Measurements on BiSeI (Pnma) find an optical gap of 1.3 eV (light polarised E parallel to c). According to GW (G₀W₀@PBE), BiSeI (bismuth selenoiodide) (Pnma) has a calculated band gap E_g of 2.3 eV.
According to PBE+D3(BJ), CdSnS₂ (P4/mmm) has a calculated band gap E_g of 0.0 eV.